DFT results

When tantalum zirconium molybdenum carbide (Ta₂ZrMoC₄) (Pmmm, #47) is calculated with PBEsol+DMFT, the largest paramagnetic-state d-shell local moment at long times is 0.177 μ_B, the largest equal-time local magnetic moment of any d shell is 1.744 μ_B and the quasiparticle mass enhancement factor m*/mb is 1.062. When cobalt monoboride (P6̄m2, #187) is calculated with PBEsol+DMFT, the largest paramagnetic-state d-shell local moment at long times is 0.102 μ_B, the largest equal-time local magnetic moment of any d shell is 1.405 μ_B and the quasiparticle mass enhancement factor m*/mb is 1.286. We ran PBEsol+DMFT on lanthanum ruthenium bismuth oxide (LaRuBiO₆) (P312, #149) and found that its largest paramagnetic-state d-shell local moment at long times is 1.515 μ_B and its largest equal-time local magnetic moment of any d shell is 2.098 μ_B. We ran PBEsol+DMFT on L12 Ni₃Sn (Pm3̄m, #221) and found that its largest paramagnetic-state d-shell local moment at long times is 0.086 μ_B, its largest equal-time local magnetic moment of any d shell is 0.985 μ_B and its quasiparticle mass enhancement factor m*/mb is 1.596. When MoCo₈ intermetallic (I4/mmm, #139) is calculated with PBEsol+DMFT, the largest paramagnetic-state d-shell local moment at long times is 0.470 μ_B, the largest equal-time local magnetic moment of any d shell is 1.763 μ_B and the quasiparticle mass enhancement factor m*/mb is 1.806. We ran PBEsol+DMFT on FeMo₃Al₂ intermetallic (P3m1, #156) (remark: not the ground state) and found that its largest paramagnetic-state d-shell local moment at long times is 1.623 μ_B and its largest equal-time local magnetic moment of any d shell is 2.238 μ_B. We ran PBEsol+DMFT on vanadium tetraphosphide (C2/c, #15) (-2.4% equibiaxial strain in (100)) and found that its largest paramagnetic-state d-shell local moment at long times is 0.468 μ_B, its largest equal-time local magnetic moment of any d shell is 1.917 μ_B and its quasiparticle mass enhancement factor m*/mb is 1.462. When IrCo₃GeSi₃ (R3, #146) is calculated with PBEsol+DMFT, the largest paramagnetic-state d-shell local moment at long times is 0.099 μ_B, the largest equal-time local magnetic moment of any d shell is 1.334 μ_B and the quasiparticle mass enhancement factor m*/mb is 1.284. We ran PBEsol+DMFT on barium copper oxide (Ba₂CuO₃) (Immm, #71) (uniaxially strained by +0.5% along [001]) and found that its largest paramagnetic-state d-shell local moment at long times is 0.053 μ_B, its largest equal-time local magnetic moment of any d shell is 0.688 μ_B and its quasiparticle mass enhancement factor m*/mb is 1.198. When nickel phosphorus triselenide (C2/m, #12) (+1.2% equibiaxial strain in (001)) is calculated with PBEsol+DMFT (remark: not the ground state), the largest paramagnetic-state d-shell local moment at long times is 1.791 μ_B and the largest equal-time local magnetic moment of any d shell is 1.861 μ_B. When TiGaAl2 (I4/mmm) (on the lattice of ZrGaAl2) is calculated with PBEsol+DMFT, the largest paramagnetic-state d-shell local moment at long times is 0.154 μ_B, the largest equal-time local magnetic moment of any d shell is 1.662 μ_B and the quasiparticle mass enhancement factor m*/mb is 1.147. We ran PBEsol+DMFT on ruthenium tungsten nitride (RuW₂N₃) (Cm, #8) and found that its largest paramagnetic-state d-shell local moment at long times is 0.055 μ_B, its largest equal-time local magnetic moment of any d shell is 1.559 μ_B and its quasiparticle mass enhancement factor m*/mb is 1.071.